1. amorphous HfO2 with 6.7 OH per nm², reaction O-H* + Hf(NMe2)4 → O-Hf(NMe2)3* + HNMe2 (Hf(NMe2)4 = tetrakis(dimethylamido)hafnium) at a full inhibitor layer of CF3C2H4SH (bound by CF3C2H4SH + OH* → C3H4SF3* + H2O; 3.3 per nm²), 1.19 nm² cell: ωB97M-V//r2SCAN+rVV10 (remark: not checked against measurements; one patch of a glass that a learned potential made) reaction energy (from the separated reactants to the adsorbed products) -0.80 eV